Simulation summary

amorphous GaZnO_x (Ga/Zn = 5/1), O atom (bonded to 3 Ga; 3.36 Å from the defect) at interstitial H (charge -1; as a hydroxyl; nearest metals Ga at 2.4 Å, Ga at 2.6 Å, Zn at 2.7 Å, Ga at 3.0 Å and Ga at 3.2 Å) | LAK on r2SCAN geometries (remark: such values missed their lab check; a learned potential made the glass; metals trap two of the electrons; includes a lasting rearrangement of the glass) | quadrupole coupling C_Q of ¹⁷O 4.79 MHz
α-quartz silicon(IV) oxide, Na–B defect pair (Na_i–B_Si), charge +1, spin 1/2, about C1 symmetry, nucleus: O with 2 Si at 1.60 to 1.62 Å, 2.5 Å from the atom with the most spin | DD-PBE0 on HSE06 geometries (remark: not fully relaxed) | isotropic ¹⁷O hyperfine coupling a -17.8 MHz | axial ¹⁷O hyperfine coupling b (A∥ = a + 2b) -8.07 MHz | quadrupole coupling eQVzz/h of ¹⁷O -5.13 MHz | net spin on the atom (in its Voronoi cell) 0.040 electrons
monoclinic hafnium(IV) oxide (P21/c, No. 14), Sn–Nb defect pair (Sn_Hf–Nb_Hf), charge 0, spin 1/2, about C1 symmetry, nucleus: O with 1 Nb at 1.98 Å, 1 Hf at 2.09 Å and 1 Sn at 2.12 Å, 1.98 Å from the atom with the most spin | PBEsol on HSE06 geometries | isotropic ¹⁷O hyperfine coupling a 1.48 MHz | axial ¹⁷O hyperfine coupling b (A∥ = a + 2b) 1.14 MHz | net spin on the atom (in its Voronoi cell) 0.015 electrons
wurtzite aluminium nitride, vacancy–Si defect pair (V_N–Si_Al), charge -1, Cs symmetry, local vibrational mode: the highest of 2, mostly of atoms other than the defect's Si, in a phonon gap | RPBE at r2SCAN's lattice (remark: its lab check passed, but had no case like this) | harmonic wavenumber 599 cm-1